DFT results

When rhombohedral Sc3InSe3S3 (space group #146) (1 + 1 superlattice) is calculated with r2SCAN, the V/N is 23.1 Å³ per atom.
When Y3ZnN (space group P4/mmm) is calculated with r2SCAN, the V/N is 21.0 Å³ per atom.